r²SCAN+D4 run on Ga2Al2NP3 (R3m, no. 160), neutral P-site vacancy (next to 1 Al and 3 Ga), 32-atom cell (remark: doubtful) finished: total magnetic moment per cell = 0.250 μ_B, maximum site-projected spin moment = 0.028 μ_B
DFT-HSE06 run on Mg2YSi2 (P4/mmm), neutral Y vacancy, 30-atom cell, from the pure elements (remark: doubtful: it includes the strain energy of another functional's geometry) finished: formation energy = 3.68 eV
DFT-r2SCAN run on Ca2PtO4 (Cmmm), neutral O vacancy (4-fold site), 28-atom cell, from the pure elements finished: formation energy = 2.94 eV
DFT-PBEsol run on InAl3N4 (P2_1, no. 4), N-site Si (site 1 of 4), 1 in 16 finished: theoretical widest band gap in the vicinity of the Fermi level = 0.896 eV, theoretical energy of the lowest unoccupied state relative to the highest occupied state = 0.125 eV